Simulation summary

Task: estimate the hybrid DFT (HSE06) result for La4PAs3 in Cmmm (remark: doubtful: it includes the strain energy of another functional's geometry).
Answer: ΔH_f -1.82 eV/atom